DFT results

Formula, Space group, measured, Theory, Result
KClO2, Cmcm, -, r2SCAN, density ρ 2.48 g cm⁻³; energy above the convex hull of competing phases 362 meV atom⁻¹; atomisation energy per atom 2.73 eV per atom
intermetallic Gd2Ni2In, "Cmmm, no. 65", -, r2SCAN, density ρ 8.76 g cm⁻³; atomisation energy per atom 4.43 eV per atom; density of states at the Fermi energy 0.55 per eV per atom
Ca3Be4N10, "P4, no. 75", -, PBE, density ρ 2.36 g cm⁻³; energy above the convex hull of competing phases 98 meV atom⁻¹; atomisation energy per atom 4.95 eV per atom
auricupride (AuCu3), -, -, r2SCAN, density ρ 12.36 g cm⁻³; energy above the convex hull of competing phases -14 meV atom⁻¹; atomisation energy per atom 3.82 eV per atom; density of states at the Fermi energy 0.26 per eV per atom
manganese cobalt nitride (MnCo3N), "Pm-3m, no. 221", -, PBE, density ρ 7.68 g cm⁻³; energy above the convex hull of competing phases 83 meV atom⁻¹; atomisation energy per atom 4.88 eV per atom; density of states at the Fermi energy 0.42 per eV per atom
YCoO3 (yttrium cobaltite), "Pnma, no. 62", -, PBE, density ρ 6.21 g cm⁻³; energy above the convex hull of competing phases 25 meV atom⁻¹; atomisation energy per atom 6.00 eV per atom
LuNiO3 (lutetium nickelate), "Pnma, no. 62", -, r2SCAN, density ρ 9.17 g cm⁻³; energy above the convex hull of competing phases -26 meV atom⁻¹; atomisation energy per atom 6.00 eV per atom
intermetallic Ca3Au4Ga4, "Immm, no. 71", -, r2SCAN, density ρ 8.68 g cm⁻³; energy above the convex hull of competing phases 81 meV atom⁻¹; atomisation energy per atom 3.46 eV per atom; density of states at the Fermi energy 0.46 per eV per atom
plumboselite (Pb3O5Se), -, "density 7.952 g/cm³ (plumboselite, orthorhombic, X-ray density)", PBE, density ρ 7.20 g cm⁻³; atomisation energy per atom 4.08 eV per atom
copper zinc technetium oxide (Cu2ZnTcO6), "Cmmm, no. 65", -, r2SCAN, density ρ 6.19 g cm⁻³; energy above the convex hull of competing phases 321 meV atom⁻¹; atomisation energy per atom 4.19 eV per atom; density of states at the Fermi energy 0.26 per eV per atom
lithium neodymium antimonide (Li2NdSb2), "P4/nmm, no. 129", -, r2SCAN, density ρ 5.69 g cm⁻³; energy above the convex hull of competing phases 139 meV atom⁻¹; density of states at the Fermi energy 0.17 per eV per atom
BaRuH8, I-4m2, -, r2SCAN, density ρ 3.92 g cm⁻³; energy above the convex hull of competing phases -27 meV atom⁻¹
iron cobalt boride (Fe3Co5B2), "P4/mbm, no. 127", -, r2SCAN, density ρ 8.04 g cm⁻³; energy above the convex hull of competing phases 65 meV atom⁻¹; atomisation energy per atom 5.18 eV per atom; density of states at the Fermi energy 0.33 per eV per atom
BaGe2 (barium digermanide), "P6/mmm, no. 191", "BaGe2 (orthorhombic BaSi2 type, Pnma): density 5.14 g/cm³", r2SCAN, density ρ 5.52 g cm⁻³; energy above the convex hull of competing phases 94 meV atom⁻¹; atomisation energy per atom 3.80 eV per atom; density of states at the Fermi energy 0.47 per eV per atom
lithium cobalt ruthenium oxide (Li13Co6RuO20), "Cm, no. 8", -, r²SCAN+U, density ρ 4.41 g cm⁻³; energy above the convex hull of competing phases 43 meV atom⁻¹
WI3 (tungsten triiodide), "P6_3/mcm, no. 193", -, r²SCAN+U, density ρ 5.72 g cm⁻³